Task: estimate the r²SCAN molecular dynamics result for one impact of a neutral 6.8 eV Xe atom on uncovered Pt(111) substrate (impact at 45° to the surface normal on a slab at 0 K, incoming line at perpendicular distances of 0.89 and 1.11 Å from two uppermost Pt atoms, depth positive below the highest host atom and negative above) (remark: one trajectory, not a mean).
Answer: projectile depth at 118.7 fs -1.94 Å, projectile depth at 141.7 fs -2.06 Å, projectile depth at 200.7 fs -2.90 Å, projectile depth at 229.4 fs -3.36 Å, projectile depth at 258.1 fs -3.80 Å and projectile depth at 315.9 fs -4.69 Å